We ran MS2 on a sheet of NiClBr (two layers, turned 180°, Cl over Ni) (remark: doubtful) and found that its CBM depth below vacuum is 4.34 eV.

When trigonal Cr1 N3 Ti1 V1 [P-3m1] is calculated with DFT-PBEsol, the DOS near EF (about ±0.4 eV) is 0.627 states/eV per atom, the spin polarization near EF is 13.14 % and the maximum atom-resolved spin moment is 2.149 Bohr magnetons.

We ran PET-MAD-S 1.6 (machine-learned potential) on monoclinic As1 Mg3 Sb1 [P2/m] (periodic 1/1 multilayer) and found that its Voigt–Reuss–Hill shear modulus is 19.05 GPa, its VRH-averaged elastic modulus E is 50.58 GPa, its VRH Poisson's ratio is 0.328, its polycrystalline longitudinal sound velocity is 4.431 km s⁻¹, its polycrystalline transverse sound velocity is 2.244 km s⁻¹ and its Debye temperature from elastic constants is 260.9 K.

When trigonal As1 Ba1 P1 Pt2 Sr1 [P3m1] (periodic 1/1 multilayer) is calculated with PET-OMat-S (machine-learned potential), the Voigt–Reuss–Hill shear modulus is 25.91 GPa, the VRH-averaged elastic modulus E is 69.58 GPa and the highest zone-center phonon frequency of the computed cell is 248.9 cm^-1.

When awaruite (Ni3Fe) is calculated with revPBE (remark: doubtful: it includes the strain energy of another functional's geometry), the enthalpy of formation is -0.09 eV/atom.

When a two-dimensional (2D) nanosheet of Br2 Fe1 is calculated with rev-vdW-DF2, the work function is 5.41 eV.

We ran PBE+D3(BJ) on hexagonal Al2 As1 B2 N2 P1 [P-6m2] (periodic 2/2 multilayer) and found that its average volume per atom is 14.5 Å³/atom.

When monoclinic As1 Ga3 P2 [Cm] is calculated with DFT-PBEsol, the average distance from Ga to its 4 nearest neighbors is 2.386 angstrom.

When cubic Co2 Hf1 [Fd-3m] is calculated with DFT-r2SCAN, the DOS near EF (about ±0.4 eV) is 1.252 states/eV per atom.

When rhombohedral Al2 La1 O6 Y1 [R-3] (periodic 2/2 multilayer) is calculated with HSE06@PBE, the calculated energy band gap is 6.86 eV.

When cubic Co1 Mo1 Ta2 [Fm-3m] is calculated with PW91, the magnetic moment is 0.23 μB per atom.

When a two-dimensional (2D) nanosheet of Ga1 Se1 (two monolayers stacked with a 180° twist, selenium over hollow sites) is calculated with PBE+D3(BJ), the lattice parameter a is 3.779 angstrom, the nearest-neighbor distance averaged over all atoms is 2.469 angstrom, the vertical distance between the top and bottom atoms is 12.75 angstrom and the distance between the centres of the two layers is 7.921 angstrom.

When rhombohedral Ba1 Br1 Cu1 O2 Sr1 [R3m] (periodic 1/1 multilayer) is calculated with PBE+D3(BJ) (remark: doubtful), the direction-averaged hole mass mh (harmonic mean) is 7.090 m_0.

When tetragonal Bi1 Li1 S2 [P4/mmm] is calculated with revTPSS, the average volume per atom is 21.4 Å³/atom.

When monoclinic Co8 Pd1 Ru1 [P2/c] (periodic 2/2 multilayer) is calculated with MACE-MPA-0 (machine-learned potential), the incompressibility is 190 GPa.

When CoNiSi2 [Pmm2] is calculated with WC, the calculated energy band gap is 0.00 eV.